Crystal & Case & Functional & Remark & Result \\
\hline
amorphous Ga-Zn oxide (Ga:Zn = 5:1) & Ga atom (with a share of the trapped electrons; neighbours O at 1.86, 1.88 and 1.93 Å; nearest metal Ga at 2.45 Å; 1.53 Å from the defect) at an O vacancy (charge 0; the missing O was bonded to 3 Ga; nearest metals Ga at 1.5 Å, Ga at 1.9 Å, Ga at 2.5 Å, Ga at 3.1 Å and Ga at 3.5 Å) & LAK on r2SCAN geometries & such values missed their lab check; a learned potential made the glass; the sign means little, as η is near 1 & quadrupole coupling C_Q of ⁷¹Ga 17.7 MHz; field-gradient asymmetry η 0.97 \\
zinc at the Σ13 (320)[001] symmetric tilt boundary of face-centered cubic Cu & site of lowest segregation energy, one solute atom per 0.69 nm² & r²SCAN & - & shortest Zn-Cu distance from the solute 2.67 Å; Bader charge of the Zn solute 0.29 e; Voronoi volume of the Zn solute 13.7 Å³ \\
Mn solute at the Ir Σ5(210)[001] STGB (fcc) & sitting substitutionally on Ir positions, solute excess counted as 6.05 solute atoms per nm² & r2SCAN + Landauer transport & this method missed its lab check on pure metals' clean boundaries; what a magnetic solute adds depends strongly on the functional; may not be converged & specific resistance of one spin channel alone (spin up) 1.52 fΩ m²; specific resistance of one spin channel alone (spin down) 1.69 fΩ m² \\
perovskite phase of LaLuO$_3$ & pseudomorphic (001) layer, in-plane strain ε$_{xx}$ = ε$_{yy}$ = -2%, P21/m, pseudocubic axes b ≥ a, one domain, constant-strain conditions at 0 K & GGA-PBEsol & not checked against measurements & permittivity between fields of ±1 MV/cm (normal to the film) 33.1; polarization induced by 1 MV/cm (normal to the film) 2.84 μC/cm²; energy density stored at 1 MV/cm (normal to the film) 1.43 J/cm³ \\